First-principles data

## ordered In0.8Al0.2As in Cm, No. 8, neutral missing arsenic atom (site 1 of 5), 30 atoms per supercell
DFT-PBE results
calculated gap between the highest occupied and lowest unoccupied levels: 0.000 eV

## SbNbS4 in P-6m2, No. 187, tungsten-on-niobium substitution, 1 of 4 replaced
DFT-PBE results
remark: doubtful: it includes the strain energy of another functional's geometry
substitution energy: 1.0 eV